Simulation summary

We ran B3LYP-D4/C-PCM with no outer waters on aqueous [Te(HO2)(OH)3] (seesaw, singlet, ligand bound by 1 O, protonated at O; ligand, in any protonation state: peroxide) and found that its harmonic frequency of the highest-energy normal mode is 3736 cm-1.